Simulation summary

- Hf5ZrCo4 (P4/mmm), (110) surface, 8.9 Å film: r²SCAN mean distance to the nearest neighbour 2.653 Å, distance between the film's outermost nuclei 6.780 Å, shortest distance between two atoms 2.540 Å